Simulation summary

Compound & Space group & Case & Functional & Remark & Result \\
\hline
AgFeF5 & C2/c & - & r²SCAN+U & - & vib. free energy (50 K) 47 meV per atom; vib. free energy (100 K) 45 meV per atom; vib. free energy (200 K) 30 meV per atom; vib. free energy (298 K) 6 meV per atom; vib. free energy (600 K) -106 meV per atom; vib. free energy (1000 K) -312 meV per atom \\
SbTeI & C2/m & at 600 K & r²SCAN+rVV10 & - & κ-weighted median phonon group velocity for transport along the least conductive direction 0.82 km/s; κ-weighted median phonon lifetime for transport along the least conductive direction 7.3 ps \\
Ba2Cu2SeSF2 & P4mm & - & r²SCAN & - & square root of the per-axis mean-square displacement (MSD) of Ba at 0 K 0.038 Å; square root of the per-axis mean-square displacement (MSD) of Cu at 0 K 0.063 Å; square root of the per-axis mean-square displacement (MSD) of Se at 0 K 0.044 Å; square root of the per-axis mean-square displacement (MSD) of S at 0 K 0.055 Å; square root of the per-axis mean-square displacement (MSD) of F at 0 K 0.064 Å \\
tetragonal Sc$_4$GeSe$_3$ & No. 139 & - & r²SCAN & - & pressure coefficient dω/dp of the highest optical phonon 4.1 cm-1/GPa; Grüneisen parameter of the highest-frequency mode 1.36; minimum mode Grüneisen parameter for frequencies at or above 50 cm-1 -0.1; bulk modulus (K) 85 GPa \\
Zn2SnO4 & Cmmm & at 600 K & r²SCAN & - & median mean free path Λ of thermal energy carriers 21 nm; median phonon group velocity (heat-carrying modes) 3.2 km/s; median phonon lifetime (heat-carrying modes) 6.5 ps \\
BaMg2Ge2 & I4/mmm & - & r²SCAN & - & pressure coefficient dω/dp of the highest optical phonon 5.8 cm-1/GPa; Grüneisen parameter of the highest-frequency mode 1.01; minimum mode Grüneisen parameter for frequencies at or above 50 cm-1 1.01; bulk modulus (K) 48 GPa \\
monoclinic Cd$_2$P$_3$Cl & No. 15 & - & r²SCAN & - & average longitudinal optical (LO) phonon energy 18 meV \\
triclinic KH$_2$PO$_4$ & No. 2 & mobile electrons & HSE06 with spin–orbit coupling & - & S (300 K, doping 1e+18 cm⁻³) -409 uV/K; S (300 K, doping 1e+19 cm⁻³) -218 uV/K; S (300 K, doping 1e+20 cm⁻³) -71 uV/K \\
Mg4CdTe5 & P3m1 & - & r²SCAN and r²SCAN+rVV10 & signs depend on the cell's orientation & electronic contribution to the Pockels coefficient r$_{33}$ 2.02 pm/V; electronic contribution to the Pockels coefficient r$_{13}$ -1.05 pm/V; electronic contribution to the Pockels coefficient r$_{51}$ -1.05 pm/V; electronic contribution to the Pockels coefficient r$_{22}$ 0.80 pm/V \\
tetragonal Pd$_4$S & No. 114 & - & r²SCAN & - & pressure coefficient dω/dp of the highest optical phonon 3.0 cm-1/GPa; Grüneisen parameter of the highest-frequency mode 1.50; minimum mode Grüneisen parameter for frequencies at or above 50 cm-1 1.5; bulk modulus (K) 156 GPa \\
monoclinic CrSO$_4$·3H$_2$O & No. 9 & - & r²SCAN+U and HSE06 & - & band center of the strongest IR absorption 3298 cm^-1; intensity of the strongest IR band 3841 km/mol; combined IR intensity of all vibrational modes 15684 km/mol; highest LO frequency of the IR-active modes 3605 cm^-1 \\
Th2PON & P3m1 & - & r²SCAN & - & square root of the per-axis mean-square displacement (MSD) of Th at 0 K 0.026 Å; square root of the per-axis mean-square displacement (MSD) of P at 0 K 0.048 Å; square root of the per-axis mean-square displacement (MSD) of O at 0 K 0.057 Å; square root of the per-axis mean-square displacement (MSD) of N at 0 K 0.056 Å \\
orthorhombic Sr$_2$MnTiO$_5$ & No. 46 & - & HSE & - & optical dielectric constant 4.31; index of refraction (n) 2.08; n$_{max}$ − n$_{min}$ 0.065; reflectivity below the band gap 0.122; electronic dipole polarizability 15.5 Å³ per formula unit \\
orthorhombic AgInZrS$_4$ & No. 74 & for T = 300 K & r²SCAN & - & a-axis κ$_{ph}$ within one 100 nm crystallite 1.3 W/(m·K); b-axis lattice thermal conductivity of a single 100 nm grain 0.88 W/(m·K); grain-interior phonon thermal conductivity parallel to c at 100 nm grain size 0.90 W/(m·K) \\
monoclinic PrY$_3$S$_6$ & No. 11 & - & r²SCAN & 4f levels left out & theoretical smallest direct gap 1.37 eV \\
monoclinic Ge$_2$SiS$_4$ & No. 14 & - & r²SCAN+rVV10 & - & Si–S nearest-neighbor distance 2.10 Å; Ge–S nearest-neighbor distance 2.37 Å \\
In3GaO6 & R-3 & at 600 K & r²SCAN & - & 50% thermal conductivity accumulation frequency 60 cm^-1; 90% thermal conductivity accumulation frequency 139 cm^-1 \\
monoclinic Ba$_2$SiTe$_4$ & No. 11 & mobile electrons & HSE06 with spin–orbit coupling & - & S (600 K, doping 1e+18 cm⁻³) -592 uV/K; S (600 K, doping 1e+19 cm⁻³) -395 uV/K; S (600 K, doping 1e+20 cm⁻³) -202 uV/K; S (600 K, doping 1e+21 cm⁻³) -52 uV/K \\
LaZn3As3 & Pnma & - & r²SCAN & - & band center of the strongest IR absorption 168 cm^-1; intensity of the strongest IR band 431 km/mol; combined IR intensity of all vibrational modes 2537 km/mol; highest LO frequency of the IR-active modes 242 cm^-1 \\
hexagonal Fr$_3$Fe$_2$Cl$_9$ & No. 194 & for T = 300 K & r²SCAN+U+rVV10 & - & lattice thermal conductivity along the a axis 0.67 W/(m·K); lattice thermal conductivity along [010] 0.67 W/(m·K); c-axis phonon thermal conductivity k$_{ph}$ 0.59 W/(m·K) \\
orthorhombic La$_2$Si$_4$CN$_6$ & No. 62 & hole-type charge carriers & r²SCAN with spin–orbit coupling & - & S (900 K, doping 1e+18 cm⁻³) 726 uV/K; S (900 K, doping 1e+19 cm⁻³) 528 uV/K; S (900 K, doping 1e+20 cm⁻³) 331 uV/K; S (900 K, doping 1e+21 cm⁻³) 151 uV/K \\
austinite CaZn(AsO$_4$)(OH) & - & - & r²SCAN & - & low-frequency dielectric constant 11 \\
orthorhombic Mn$_2$O$_3$F & No. 38 & for T = 300 K & r²SCAN+U & - & κ-weighted median phonon group velocity for transport along the least conductive direction 2.1 km/s; κ-weighted median phonon lifetime for transport along the least conductive direction 11 ps \\
AgMnPdO4 & Imma & - & r²SCAN+U and HSE06 & - & band center of the strongest IR absorption 478 cm^-1; intensity of the strongest IR band 1328 km/mol; combined IR intensity of all vibrational modes 4193 km/mol; highest LO frequency of the IR-active modes 604 cm^-1 \\